Calculated properties

Task: estimate the DFT-PBEsol result for a neutral missing Cr atom (site 2 of 3) in Ta3VCr7Al (P3m1, trigonal) (36-atom cell, chemical potentials of the pure elements).
Answer: energy of formation 2.9 eV

Q: What does HSE06+D3 give for Mg2Al2Se5 (P-3m1)?
A: The volume per atom is 23 Å^3/atom.

Task: estimate the DFT (r2SCAN) result for a Cr atom occupying a Fe lattice site (next to 9 Fe and 3 Ni) in FeCo2Ni (P3m1, trigonal) (Cr doping level: 16.7%).
Answer: lattice constant a 2.478 Å, unit cell dimension c 24.62 Å, average distance from the dopant site to its 12 nearest neighbors 2.516 Å and relative change in mean atomic volume -0.092 %

Q: What does HSEsol give for a neutral missing Pt atom (site 1 of 5) in WPt14Pd (P4/mmm, tetragonal) (supercell size: 32 atoms)?
A: The density of states within about 0.4 eV of the Fermi energy is 0.896 states/eV per atom.

Q: What does DFT (LDA) give for AlGaPbBr6 (R3, rhombohedral)?
A: The volume per atom is 29 Å^3/atom.

Task: estimate the SevenNet-0+D3(BJ) (machine-learned potential) result for an ultrathin sheet of tellurobismuthite (bismuth telluride) (1L).
Answer: cleavage energy 0.4 J m-2

Q: What does hybrid DFT (HSE06) give for the (100) surface plane of ThCr2Si2-type SrRh2As2 (6.0 Å thick film)?
A: The density of states within about 0.2 eV of the Fermi energy is 0.489 states/eV per atom.

Q: What does hybrid DFT (HSE06) give for a neutral missing O atom (site 4 of 6) in LiH3Se2O6 (Pc, monoclinic) (supercell size: 48 atoms)?
A: The average outward relaxation of the first-neighbor shell around the defect is -0.640 Å and the maximum change in position of a host atom is 0.853 Å.

Task: estimate the DFT (r2SCAN) result for the (110) surface plane of Ba2MgSeO6 (Fm-3m, cubic) (11.2 Å thick film).
Answer: surface energy γ 1.2 J m-2

Task: estimate the hybrid DFT (HSE06) result for the (001) surface plane of orthorhombic Pt3Si (5.5 Å thick film).
Answer: work function φ 5.2 eV

Task: estimate the N12-SX result for the (11-20) surface of SrLaAsS (R3m) (4.3 Å film).
Answer: calculated energy gap 2.2 eV

Q: What does DFT-PBEsol give for Zr4Ir3Co (Pm, monoclinic)?
A: The density of states within about 0.4 eV of the Fermi energy is 0.669 states/eV per atom.

Q: What does hybrid DFT (HSE06) give for the (010) surface plane of ordered GaP0.6As0.4 (Cm, monoclinic) (7.8 Å thick film)?
A: The mean distance to the closest neighbouring atom is 2.359 Å, the slab thickness between the outermost nuclei is 6.514 Å and the shortest interatomic distance is 2.325 Å.

Q: What does hybrid DFT (HSE06) give for rock-salt aluminum nitride?
A: The calculated energy gap is 6.1 eV.
As measured, AlN (adamantine, P63mc) has a band gap of 6.2 eV (300 K).

Q: What does EAM (force field) give for Fe5Pt5Pd2 (C2/m)?
A: The isotropic shear modulus μ (Hill approximation) is 50.09 GPa, the modulus of elasticity (Hill average) is 139.4 GPa, the Hill-averaged Poisson ratio is 0.391, the longitudinal sound velocity vl (polycrystalline) is 4.253 km/s, the S-wave velocity of the polycrystalline material is 1.797 km/s and the elastic Debye temperature θD is 256.6 K.

Task: estimate the DFT-PBEsol result for the (010) surface plane of VPd11 (Cmmm, orthorhombic) (5.8 Å thick film).
Answer: density of states within about 0.2 eV of the Fermi energy 1.328 states/eV per atom

Q: What does hybrid DFT (HSE06) give for Rb2CuAuI4Br2 (Fmmm)?
A: The volume per atom is 39 Å^3/atom.

Q: What does DFT (LDA) give for the (10-11) surface plane of MgNi6Ge6 (P6/mmm, hexagonal) (3.8 Å thick film)?
A: The calculated energy gap is 0.0 eV.

Q: What does DFT-PBEsol give for the (001) surface plane of MgIn2 (C2/c, monoclinic) (20.6 Å thick film)?
A: The surface energy γ is 0.6 J m-2.

Task: estimate the DFT (r2SCAN) result for an Al atom occupying an In lattice site (site 3 of 3) in Sc3In5 (Cmmm, orthorhombic) (1 in every 20 substituted).
Answer: lattice constant a 8.878 Å, b-axis length 8.946 Å, unit cell dimension c 4.494 Å, average distance from the dopant site to its 12 nearest neighbors 3.126 Å and relative change in mean atomic volume -0.900 %

Q: What does r²SCAN+D3(BJ) give for an ultrathin sheet of Hf2TaSe6 (R-3, rhombohedral) (4 ML)?
A: The mean distance to the closest neighbouring atom is 2.617 Å, the geometric thickness (center to center of the outermost atoms) is 21.87 Å and the average spacing between adjacent layers is 6.229 Å.

Q: What does HISS give for the (110) surface plane of CoCu3Al (I4mm, tetragonal) (7.5 Å thick film)?
A: The density of states within about 0.2 eV of the Fermi energy is 0.257 states/eV per atom and the degree of spin polarisation around EF is 2.52 %.

Q: What does r²SCAN+rVV10 give for an As atom occupying a Te lattice site (site 1 of 2) in NbW3Se6Te2 (P3m1, trigonal) (1 in every 6 substituted)?
A: The lattice constant a is 3.394 Å, the unit cell dimension c is 26.40 Å, the average distance from the dopant site to its 3 nearest neighbors is 2.545 Å and the relative change in mean atomic volume is -0.949 %.

Q: What does rVV10 give for an ultrathin sheet of C3NH5Br (P-1, triclinic) (2 ML)?
A: The conduction band minimum below the vacuum level is 3.2 eV.